Calculated properties

## substitutional Zn on an Si site near the amorphous SiO₂/amorphous InGaZnO₄ interface, a-SiO₂ side, 5.7 Å from interface 2, site with 4 O nearest neighbors
HISS results
remark: one site in one model; a metastable level in HSE06; includes a wider rearrangement of the stack; the same calculation in HSE06 missed its lab check
transition level above valence band of amorphous InGaZnO4 (-1/-2): 2.42 eV

## Hf₂Si₂O₅N₂ in non-crystalline form, reaction Si-O + NH3 → Si-NH2 + H-O of one molecule with one Si-O bond, for cleavage of one typical 1.59 Å bond between the Si under attack (bound to 4 O) and the departing O (bound to 1 Si and 1 Hf, bond angle 129°)
rev-vdW-DF2 on r2SCAN+rVV10 geometries results
remark: the same calculation in r2SCAN+rVV10 missed its lab check on reaction energies; a learned potential made the glass; other bonds change too; the search is unsure in glasses with a metal
reaction energy (from the free gas and the empty glass, negative if favourable): 0.92 eV

## hexagonal BN, Al_B, expt. lattice, Q = -1, spin state S = 1/2, point symmetry ≈ Cs
DD-PBE0 on HSE06 geometries results
remark: this charge is never the stable one
net spin on all the Al atoms: 0.24 electrons
net spin on all the B atoms: 0.48 electrons
net spin on all the N atoms: 0.28 electrons

## monoclinic HfO₂ (#14), F_O-Nb_Hf pair, minimum-energy configuration at every charge state
DD-r2SCAN results
remark: the pair may not be bound; not checked against measurements
lowest principal value of the elastic dipole (positive if it expands the crystal) (charge +2, Fermi level at the valence band top): -11.6 eV
middle principal value of the elastic dipole (positive if it expands the crystal) (charge +2, Fermi level at the valence band top): -0.6 eV
highest principal value of the elastic dipole (positive if it expands the crystal) (charge +2, Fermi level at the valence band top): -0.4 eV

## BeTe (#216), decohesion between adjacent (111) planes, cleavage between adjacent Be and Te planes spaced 2.45 Å apart
DFT (r2SCAN) results
remark: not checked against measurements
peak traction (in rigid separation): 13.2 GPa
opening at the peak traction: 0.66 Å

## adsorbate-free TiC(100), etch step CF4(g) → CF3 (near the surface, with no covalent bond to it) + F (on 1 Ti) (CF4 breaking its C-F bond), surface area of 1.21 nm² per cell
RPBE//r2SCAN+rVV10 results
remark: not checked against measurements
adsorption energy before reaction (negative if bound): 0.19 eV
reaction energy (from the separated reactants to the product): 1.69 eV
energy of the same dissociation (from the separated reactants to its lowest product found, which may be bonded otherwise than in the equation): 1.06 eV

## second intermediate in the aqueous cleavage of the Si-N bond of Si(NHSiH3)2(NH2)-NH2 (a cluster model of silicon nitride) by F⁻ with NH4⁺, 3 further explicit waters, etchant at 1 mol/L, its parts already together, associative path; at this point: adduct
B3LYP-D4/C-PCM results
Si-N distance (bond to the leaving group): 1.995 Å
Si-F distance (new bond): 1.739 Å
angle between the new bond and the bond to the leaving group: 179 degrees

## amorphous InGaZnO4, O atom (neighbours Ga at 1.87 Å (which has 3 O), In at 2.04 Å (5 O), In at 2.27 Å (5 O), Zn at 2.31 Å (4 O); 2.82 Å from the defect) at an O vacancy holding one H (charge 0; as H on metal; the missing O was bonded to 3 In and 1 Zn; nearest metals Zn at 1.8 Å, In at 2.2 Å, In at 2.4 Å, In at 2.6 Å and Zn at 3.0 Å)
HSE06 on r2SCAN geometries results
remark: a learned potential made the glass; it may ionize in a larger cell; this form is never the stable one in HSE06
net s spin on the atom (in its PAW sphere): 0.010 electrons
net p spin on the atom (in its PAW sphere): 0.065 electrons

## 4H-SiC (P63mc), Be on Si's site next to interstitial O, 4H polytype, charge -1, spin 1/2, on the quasi-cubic site of Si, about Cs symmetry, nucleus: C with 4 Si at 1.86 to 1.90 Å, 2.83 Å from the atom with the most spin, mean of 2 alike
hybrid DFT (HSE06) results
principal ¹³C hyperfine value (smallest in size): 14.8 MHz
principal ¹³C hyperfine value (middle in size): 15.0 MHz
principal ¹³C hyperfine value (largest in size): 23.6 MHz
core-polarization part of the isotropic ¹³C hyperfine coupling: -2.42 MHz

## IrSi (#62), Mn_Ir, element-rich limits at μi = μi(pure element) or where a vacancy formation energy reaches zero, other compounds neglected
optB86b-vdW on r2SCAN geometries results
remark: not checked against measurements
solution energy (Ir-rich, Mn from bulk Mn): 0.57 eV
solution energy (Si-rich, Mn from bulk Mn): -0.72 eV

## gaseous In(iPr-fmd)2, name: bis(N,N'-diisopropylformamidinato)indium
G0W0@ωB97X-D3(BJ)//ωB97X-D3(BJ) results
remark: not checked against measurements
binding energy of occupied level 25 (counted from the highest, with levels of like energy grouped): 23.0 eV
binding energy of occupied level 26 (counted from the highest, with levels of like energy grouped): 23.5 eV
binding energy of occupied level 27 (counted from the highest, with levels of like energy grouped): 23.6 eV
binding energy of occupied level 28 (counted from the highest, with levels of like energy grouped): 24.7 eV
binding energy of occupied level 29 (counted from the highest, with levels of like energy grouped): 26.6 eV
binding energy of occupied level 30 (counted from the highest, with levels of like energy grouped): 28.7 eV

## hydroxylated monoclinic ZrO₂(1̄11) surface (4.5 bridging OH/nm²), adsorbed product of the step O-H* + ZrBr4 → O-ZrBr3* + HBr, adsorbed at a surface density of 0.75 × 10¹⁴ per cm²
r2SCAN on r2SCAN+rVV10 geometries results
remark: the product may have lower forms
shift of the vacuum level by the adsorbate (relative to the adsorbate-free surface): 1.06 eV